Computed values

r²SCAN run on orthorhombic Au2SiP2 (Cmcm), at a pressure of 1.5 GPa finished: lattice parameter a = 3.135 Å, unit-cell edge length b = 11.19 Å, unit cell dimension c = 11.07 Å, mass density = 8.282 g/cm³, mean nearest-neighbour distance = 2.284 Å, minimum distance from P to its nearest neighbors = 2.145 Å